| Crystal | Symmetry | System | Functional | Remark | Result |
|---|---|---|---|---|---|
| LaSc₂N₃ | P-3m1 | - | MACE-MPA-0 (machine-learned potential) | - | formation energy -1.64 eV per atom |
| CuAlSiO₄ | I2₁2₁2₁ | pressurized to 3 GPa | GGA-PBEsol | - | calculated smallest direct gap 1.099 eV |
| La₂FeAlO₆ | Fm-3m | - | WC | - | density of states within about 0.2 eV of the Fermi level 0.631 states/eV per atom; spin polarisation near the Fermi level -14.51 %; largest spin moment on one atom 3.199 μB |
| Cu₃PS₄ | Pm | +1.6% equibiaxial strain in (001), other strain components zero | GGA-PBEsol | - | calculated band gap 0.00 eV |
| NbMo3S8 | Imm2 | -1% biaxial strain in the (001) plane | PBE+D3(BJ) | doubtful | density of states within about 0.4 eV of the Fermi level 0.240 states/eV per atom |
| Pb₃HfZr₂O₉ | P3m1 | - | SevenNet-l3i5 (machine-learned potential) | - | formation energy -2.48 eV per atom |
| Mg₂HfGeO₆ | R3 | +2.25% equibiaxial strain in (0001), other strain components zero | GGA-PBE | doubtful | hole mass (harmonic mean over directions) 1.151 m_e; energy relative to the unstrained cell 13.58 meV/atom |
| Zn₂SSe | P3m1 | - | PBEsol0 | - | calculated band gap 3.26 eV |
| ScAlO₃ | R3c | pressurized to 2 GPa | GGA-PBEsol | - | calculated band gap 4.71 eV |
| cubic double perovskite Cs₂CuBiBr₆ | - | - | MACE-MPA-0 (machine-learned potential) | - | volume 35.4 Å³ per atom |
| PtNi3Si4 | Pm | - | PET-OMat-S (machine-learned potential) | - | volume 13.0 Å³ per atom |
| RbNa₅S₆ | Amm2 | - | GGA-PBE | doubtful: it includes the strain energy of another functional's geometry | formation energy -0.80 eV per atom |